Calculated properties

Calculations on Ti6C2O in P42/mnm with PBEsol yield a formation energy of -1.2 eV/atom.